compound & space group & system & functional & remark & result \\
\hline
Ni2Cu7 & P-31m & (10-10) surface, 3.7 Å film & hybrid DFT (HSE06) & - & net moment 0.2 μB per atom \\
Pt3TeS5 & - & neutral S vacancy (site 5 of 5) in a sheet, 27-atom cell & HSE03 & - & theoretical widest gap near the Fermi level 0.654 eV; theoretical gap between filled and empty levels 0.654 eV \\
Mo3VS3Te5 & P1 & neutral S interstitial, 24-atom cell & DFT (LDA) & doubtful: the cells may differ in a second way, such as a distortion that only some of them made, so their differences needn't come from the stated change & density of states within about 0.4 eV of the Fermi level 0.347 states/eV per atom \\
ZnHfO3 & R3c & - & DFT (LDA) & - & mean electron mass 0.39 electron masses \\
NiAl5(10-10) slab & P-3m1 & 4.9 Å thick & DFT (LDA) & doubtful & density of states within about 0.2 eV of the Fermi level 0.474 states/eV per atom \\
YPt3As & I4mm & - & MS-B86bl & - & density of states within about 0.2 eV of the Fermi level 0.389 states/eV per atom \\
PtSSe & Cm & - & r²SCAN+D3(BJ) & - & bulk modulus 47 GPa \\
Ga4Al4P7As & R3m & neutral Ga vacancy (site 3 of 4), 48-atom cell & DFT (LDA) & doubtful & net spin moment of the cell 0.996 μB \\
CdSe & Fm-3m & Ge substituting for Se, 1 in 16 & TM & doubtful: the average over energy may be far from the value at the Fermi level itself, and can even change the other way & density of states within about 0.4 eV of the Fermi level 0.278 states/eV per atom \\
Pd20Te7 & R-3 & S-on-Te substitution (12-fold site), substituted fraction x = 1/14 & SCAN+rVV10 & - & density of states within about 0.4 eV of the Fermi level 0.430 states/eV per atom \\
Sc5Te2 & Cmcm & neutral Sc vacancy (site 2 of 5), 28-atom simulation cell & hybrid DFT (HSE06) & - & density of states within about 0.4 eV of the Fermi level 0.698 states/eV per atom \\
Sr3Ru4Sn4 & I-42m & neutral Sr interstitial, 33-atom cell, from the pure elements & PET-MAD-S 1.6 (machine-learned potential) & - & defect formation energy 2.1 eV \\
InGa2BP4 & Pm & - & DFT-PBEsol & - & shear modulus (Hill average) 54.56 GPa; Young's modulus (Hill average) 136.2 GPa; energy of mixing from Ga3BP4 and In3BP4 in the Pmm2 structure 22.75 meV/atom; Poisson's ratio (Hill average) 0.248; Vickers hardness (empirical estimate) 8.238 GPa; longitudinal speed of sound in a polycrystal 6.161 km/s \\
Nb4RuIrCo6 & P2/m & - & DFT-PBEsol & - & density of states within about 0.4 eV of the Fermi level 1.463 states/eV per atom; energy of mixing from Nb2IrCo3 and Nb2RuCo3 in the R-3m structure 0.942 meV/atom \\
Ca2Pt4ZnSn3 & C222 & Cd-on-Sn substitution (4-fold site), substituted fraction x = 1/9 & DFT (r2SCAN) & - & substitution energy 0.7 eV \\
Sn2BiSbTe5(010) slab & Cm & 9.3 Å thick & DFT-PBEsol & - & work function 4.6 eV \\